Simulation summary

crystal & space group & theory & result \\
\hline
RhPtGa3 & Immm & r2SCAN & unscreened intraband plasma energy 5.31 eV; smallest principal Drude plasma energy ħω_p 3.97 eV; lowest plasmon energy 16.39 eV; Q_LSP (−ε′/ε″) at 633 nm 0.24; solar-weighted absorptance of an optically thick sample 36 %; daylight transmittance of a 10 nm film 26 % \\
ScSbSe₃ & R3m & r²SCAN+SOC & r2SCAN band gap with spin-orbit coupling 0.83 eV \\
KGa(SeO₄)₂ & C2/m & r2SCAN & selenium 4p occupation number per atom 1.4; occupied Se 4p band center relative to the valence band maximum -5.36 eV; oxygen 2p occupation number per atom 4.9; occupied O 2p band center relative to the valence band maximum -2.24 eV \\
Cr2SnTe4 & Fd-3m & r²SCAN+rVV10 & EFG asymmetry parameter η at the Te site 0.00 \\
Tl₄Sc₃USe₈ & R3̄m & r²SCAN+rVV10 & volume 26.8 Å3/atom \\
ZnMn₂Cl₆ & C2/c & r²SCAN+U+rVV10 & highest spin moment in any atom-centred sphere 4.39 μB; stabilization energy of the best altermagnetic state over the best competing magnetic state -12 meV per magnetic atom \\
Pb₃SBr₄ & P2₁/m & r²SCAN+rVV10 & average volume of lead atoms by Bader partitioning 25.9 Å^3; average volume of sulfur atoms by Bader partitioning 27.3 Å^3; average volume of bromine atoms by Bader partitioning 35.9 Å^3 \\
Ba₄CrSn₃O₁₂ & Im3̄m & r²SCAN+U & minimum Cr–O interatomic distance 1.97 angstrom; minimum Sn–O interatomic distance 2.04 angstrom; minimum Ba–O interatomic distance 2.89 angstrom \\
C₁₆H₁₄Ag₄I₅N & Pc & HSE06 & calculated E_gap 1.98 eV \\
PtS2 & Pnma & r2SCAN & effective mass of holes in the a direction 0.76 m₀; m_h* along c 1.5 m₀; hole effective mass along the b axis 2.3 m₀ \\
LuPtAl & Pnma & r2SCAN & elastic modulus c11 179 GPa; elastic modulus c12 95.1 GPa; elastic modulus c13 98.6 GPa; elastic modulus c22 214 GPa; elastic modulus c23 103 GPa; elastic modulus c33 189 GPa \\
Ca₂Pt₄CuAl₃ & P4̄m2 & r2SCAN & interband part of Im ε(ω) at a photon energy of 0.5 eV 106; interband part of Im ε(ω) at a photon energy of 0.75 eV 64; interband part of Im ε(ω) at a photon energy of 1 eV 44; interband part of Im ε(ω) at a photon energy of 1.25 eV 33; interband part of Im ε(ω) at a photon energy of 1.5 eV 22; interband part of Im ε(ω) at a photon energy of 2 eV 16 \\